formula & space group & theory & result \\
\hline
IrPt & P4/nmm & r2SCAN & n(Ir 5d) per atom summed over filled states 7.8; occupied Ir 5d band centre relative to E$_F$ -4.00 eV; n(Pt 5d) per atom summed over filled states 8.9; occupied Pt 5d band centre relative to E$_F$ -3.73 eV \\
BaLaSn$_2$ & Cmcm & r2SCAN & n(Sn 5s) per atom summed over filled states 1.5; occupied Sn 5s band centre relative to E$_F$ -7.34 eV; n(Sn 5p) per atom summed over filled states 3.1; occupied Sn 5p band centre relative to E$_F$ -2.18 eV \\